1. N dangling bond backed by two Si, with the N replaced by Se, near the interface of Si3N4 on polar GaN, GaN(0001)/a-Si3N4, Ga face, interface 1, distance 5.4 Å into a-Si3N4: HSE06 (remark: one site in one model; the defect moves or rebonds away from this site) integrated spin density in charge state +2 0.00 μ_B, distance from the Se atom to its nearest bonded neighbor, N, in the +2 charge state 1.845 Å, atomic charge of Se in the intrinsic atomic orbital basis, charge state +2 0.34 e
2. C on Si's site near the interface of nitrided SiO2 on the polar faces of 4H-SiC, 3.9 Å into the 4H-SiC from interface 2, the C face, (000-1), of 4H-SiC against nitrided SiO2, at a site bonded to 4 C: HSE06 (remark: one site in one model) integrated spin density in charge state -1 1 μ_B, closest-neighbor bond length of the C atom, to another C, charge state -1 1.575 Å, atomic charge of C in the intrinsic atomic orbital basis, charge state -1 -0.03 e, max. Hirshfeld spin per atom (C, q = -1) 0.39 μ_B